Calculated properties

Task: estimate the BLYP result for Ta2Nb3VN6 [P3m1] (P3m1 order with 5% unlike pairs) (remark: doubtful: it includes the strain energy of another functional's geometry).
Answer: total energy minus that of the P3m1 configuration in which 10% of pairs are unlike 0.945 meV per atom